* SnCuNi2 [R3m], +2% biaxial strain in the (0001) plane, other dimensions held: GGA-PBEsol electronic DOS in a window of about ±0.2 eV centered on the Fermi energy 0.530 states/eV per atom, strain energy 11.90 meV atom⁻¹, half-trace of the in-plane stress tensor (compression negative) 7.166 GPa
* AlNbTiC [P-6m2]: DFT-LDA electronic DOS in a window of about ±0.2 eV centered on the Fermi energy 0.335 states/eV per atom
* cubic perovskite SrTaO3 [Pm-3m]: GGA-PBEsol (remark: doubtful) electronic DOS in a window of about ±0.2 eV centered on the Fermi energy 0.221 states/eV per atom
* TlAsGe2N4 [I-4]: revTPSS (remark: doubtful: the average over energy may be far from the value at the Fermi level itself, and can even change the other way) electronic DOS in a window of about ±0.2 eV centered on the Fermi energy 0.666 states/eV per atom
* ZrBr [R-3m]: PBE+D2 (remark: doubtful) electronic DOS in a window of about ±0.2 eV centered on the Fermi energy 0.199 states/eV per atom
* SnTaS3Se [P3m1]: PBE+D3(BJ) electronic DOS in a window of about ±0.2 eV centered on the Fermi energy 0.340 states/eV per atom
* NbHfO4 [P-4m2], on the lattice of HfTiO4: GGA-PBEsol electronic DOS in a window of about ±0.2 eV centered on the Fermi energy 0.666 states/eV per atom
* SnGe [P63/mmc]: r²SCAN (remark: doubtful) electronic DOS in a window of about ±0.2 eV centered on the Fermi energy 0.446 states/eV per atom
* Nb2CN [R-3m]: r²SCAN electronic DOS in a window of about ±0.2 eV centered on the Fermi energy 0.284 states/eV per atom, ⟨v_F⟩ 7.698 10⁵ m/s
* beta-tin Si: r²SCAN electronic DOS in a window of about ±0.2 eV centered on the Fermi energy 0.329 states/eV per atom, ⟨v_F⟩ 13.17 10⁵ m/s, shear modulus (VRH average) 52.20 GPa, E_VRH 135.1 GPa, ΔE (vs. Cmcm phase) 319.9 meV atom⁻¹, Poisson's ratio from the Hill-averaged bulk and shear moduli 0.294 [expt.: Si (Fd-3m): shear modulus 63.7 GPa (300 K); Si (diamond cubic, Fd-3m): Poisson's ratio 0.28 (300 K, (100) orientation); Si (phase not stated): Young's modulus 165 GPa (melt-infiltrated phase in composite matrix, nanoindentation)]
* SnTaSr2O6 [P4/mmm]: rVV10 (remark: doubtful) electronic DOS in a window of about ±0.2 eV centered on the Fermi energy 0.110 states/eV per atom
* MoWN2 [P-3m1], +2% biaxial strain in the (11-20) plane, other dimensions held: revPBE electronic DOS in a window of about ±0.2 eV centered on the Fermi energy 0.470 states/eV per atom, ⟨v_F⟩ 6.992 10⁵ m/s
* NbPbO3 [Pm-3m]: GGA-PBEsol electronic DOS in a window of about ±0.2 eV centered on the Fermi energy 0.398 states/eV per atom
* CdGeO2Br2 [Pmm2]: optB88-vdW (remark: doubtful) electronic DOS in a window of about ±0.2 eV centered on the Fermi energy 0.056 states/eV per atom
* WHfSiC [Pmmm]: r²SCAN electronic DOS in a window of about ±0.2 eV centered on the Fermi energy 0.512 states/eV per atom
* Li4Nb3Ti [Im-3m]: GGA-PBE electronic DOS in a window of about ±0.2 eV centered on the Fermi energy 0.530 states/eV per atom
* Nb3ZrSi2Ge2 [Pmm2]: GGA-PBEsol electronic DOS in a window of about ±0.2 eV centered on the Fermi energy 0.547 states/eV per atom
* MoRu3 [P-6m2], +3% uniaxial strain along [11-20]: GGA-PBE electronic DOS in a window of about ±0.2 eV centered on the Fermi energy 0.981 states/eV per atom, ⟨v_F⟩ 4.558 10⁵ m/s, strain energy 12.36 meV atom⁻¹, stress along the uniaxial loading direction (positive for tension) 9.548 GPa
* IrTiO4 [I-4m2], +2% uniaxial strain along [110]: DFT-LDA electronic DOS in a window of about ±0.2 eV centered on the Fermi energy 0.639 states/eV per atom
* TaSi [Cmmm]: GGA-PBE electronic DOS in a window of about ±0.2 eV centered on the Fermi energy 0.417 states/eV per atom, ⟨v_F⟩ 8.186 10⁵ m/s, shear modulus (VRH average) 92.00 GPa, E_VRH 236.2 GPa
* Fe2PtNi [Pmmm]: GGA-PBEsol electronic DOS in a window of about ±0.2 eV centered on the Fermi energy 0.630 states/eV per atom, ⟨v_F⟩ 4.047 10⁵ m/s, spin polarization near the Fermi level -42.17 %, largest local spin magnetic moment μ_spin 2.689 μ_B
* Sn2AuAg5 [Amm2]: GGA-PBE electronic DOS in a window of about ±0.2 eV centered on the Fermi energy 0.264 states/eV per atom
* NbTi2Ge6 [C222], -3% biaxial strain in the (010) plane: r²SCAN electronic DOS in a window of about ±0.2 eV centered on the Fermi energy 0.311 states/eV per atom, strain energy 33.95 meV atom⁻¹, half-trace of the in-plane stress tensor (compression negative) -12.06 GPa
* TaMoS2Se2 [P-6m2], on the lattice of MoReS2Se2: r2SCAN+rVV10 electronic DOS in a window of about ±0.2 eV centered on the Fermi energy 0.638 states/eV per atom